Calculated properties

With transition-state theory on ωB97M-V//r²SCAN+rVV10, we obtain for the reaction O-H* + HfCp(NMe2)3 → O-Hf(C5H5)(NMe2)2* + HNMe2 (HfCp(NMe2)3 = (cyclopentadienyl)tris(dimethylamido)hafnium) at a full inhibitor layer of butanoic acid (bound by nPrCOOH + OH* → C4H7O2* + H2O; 3.4 per nm²) on non-crystalline SiO2 with 4.1 surface OH groups per square nanometer (lateral cell area 1.45 nm², under 10 Pa of gas) (remark: not checked against measurements; from a constrained structure, not a true saddle; one patch of a glass that a learned potential made; the separated products may be too high; the slab has a lower form; with estimated vibrations) a log10 of the net rate per site in s⁻¹, ignoring competing reactions (150 °C) of -5.2, a log10 of the net rate per site in s⁻¹, ignoring competing reactions (250 °C) of -5.2 and a log10 of the net rate per site in s⁻¹, ignoring competing reactions (350 °C) of -5.1.